At the ωB97M-V/SMD//B3LYP-D4 level, the oxidation of the Si–H bond in the silicon cluster model SiH2(SiH3)–H by aqueous H2O2 (oxidation in a single elementary step, 1 molar etchant, 3 more waters included explicitly) (remark: this method missed its lab check) shows an electronic energy change on forming the reactant complex from the isolated reactants of -16.2 kJ/mol, an electronic energy of the transition state relative to the separated reactants (Si-O forms, H-O forms, Si-H breaks and O-O breaks) of 101.3 kJ/mol and a relative electronic energy of the product complex (separated reactants set to zero) of -445.4 kJ/mol. According to hybrid DFT (HSE06), MoNiP2 in P6_3/mmc, #194 (r2SCAN-optimized geometry) has an a-axis ρ₀λ figure of merit in the constant-mean-free-path approximation of 25.4 ×10⁻¹⁶ Ω m², a (ρ₀λ)_c, constant mean free path of 22.6 ×10⁻¹⁶ Ω m² and a ρλ (constant λ, from direction-averaged σ) of 24.4 ×10⁻¹⁶ Ω m². At the RPBE on rescaled rev-vdW-DF2 geometries level, Hf_Ni in NiSi2(111) (Si-terminated, site depth 3.8 Å) (remark: the same calculation in rev-vdW-DF2 missed its lab check on pure metals; a whole plane shifted sideways, so it may depend on the slab's size; metastable, as a structure with a displaced host atom lies lower) shows a Hf-for-Ni substitutional energy E_subst (reference states: pure solid Hf, pure ferromagnetic solid Ni) of 2.55 eV. According to r2SCAN+rVV10, a surface O atom (bonded to Si, and to Hf of the adsorbate; 0.3 Å below the adsorbate-free surface's top heavy atom) beside the adsorbed product of the step O-H* + HfCl4 → O-HfCl3* + HCl on α-cristobalite SiO2(101) with 4.9 Q³ silanols/nm² (surface concentration Γ = 0.61 nm⁻²) (remark: the product may have lower forms) has a length of the O–Si bond of 1.62 angstrom and a r(O_surf–Hf_ads) of 1.92 angstrom. At the rev-vdW-DF2 level, W_Ta in Al3Ta(110) (Al-terminated, site depth 4.0 Å) (remark: this method missed its lab check on pure metals) shows a W_Ta defect formation energy with chemical potentials from solid W and solid Ta of 0.60 eV. According to rev-vdW-DF2, an ordered monolayer of the thiol C18H38S (R-SH → RS* + H*, R = octadecyl, H* on a surface anion) on clean monoclinic HfO2(001) (remark: not checked against measurements; a small difference, which magnifies errors; at one density or more, includes a rearrangement of the surface) has a reaction energy ΔEr per molecule inserted into the monolayer (from 2.53 to 3.79 molecules/nm², negative if downhill) of -3.1 eV. At the DFT (r2SCAN) level, the 24 Zn atoms in amorphous InGaZnO4 of low density (5.53 g/cm³) (defect-free, quenched sample 4) (remark: not checked against measurements; a learned potential made the glass) shows a standard deviation of per-atom Zn 1s binding-energy shifts in the initial-state approximation of 0.38 eV, a most negative Zn 1s core-level binding-energy shift from the average (initial-state approximation) of -0.70 eV and a most positive initial-state Zn 1s chemical shift from the average binding energy of these zinc atoms of 0.68 eV. According to r2SCAN+rVV10, the reaction NH3(g) + H* → NH2* + H2(g) (exchange with a surface group; the molecule's H atom bonds to the surface group's H atom, and the rest of the molecule stays on the surface) at a surface Al atom on H/AlN(0001) (3/4 ML H, 1.00 nm² supercell) (remark: not checked against measurements) has an adsorption energy before reaction (negative if bound) of -2.74 eV, a reaction energy ΔE, separated reactants → separated products of -1.56 eV, a reaction energy from separated reactants to adsorbed products, before desorption of -1.95 eV and a desorption energy of the volatile product of 0.39 eV.